Calculated properties

Q: What does r2SCAN on r2SCAN+rVV10 geometries give for a C atom (in C5H12CuNO; bonded to H, O and 2 C) of the adsorbed product of the step O-H* + Cu(dmap)2 → O-Cu(dmap)* + Hdmap (dmap = 1-dimethylamino-2-propoxo) on SiO$_{2}$(101) (α-cristobalite, single SiOH: 4.9 nm⁻²) (adsorbate coverage of 0.61 per nm²) (remark: the product may have lower forms)?
A: The Bader charge of C (ground state) is 0.63 e, the Bader charge of C (with the core hole, counting its charge) is -0.53 e and the adsorbate's gain of Bader electrons with the core hole (which overstates the charge transfer) is 0.15.

Q: What does r2SCAN meta-GGA give for Ga on Si's site next to vanadium (V, which isn't a vacancy) on Si's site in 4H-SiC (space group P63mc) (4H polytype, charge 0, on the Si site with 4 C at 1.89 to 1.90 Å and the Si site with 4 C at 1.88 to 1.89 Å)?
A: The Bader charge of C (one atom 1.2 Å from the defect's centre) is -2.09 e, the Bader charge of C (mean over 2 atoms 2.5 Å from the defect's centre, the lower in value of 2 sorts there) is -2.55 e, the Bader charge of C (mean over 2 atoms 2.5 Å from the defect's centre, the higher in value of 2 sorts there) is -2.40 e, the Bader charge of Si (mean over 2 atoms 2.7 Å from the defect's centre) is 2.78 e, the Bader charge of C (one atom 3.3 Å from the defect's centre) is -2.40 e and the Bader charge of C (one atom 3.4 Å from the defect's centre) is -2.53 e.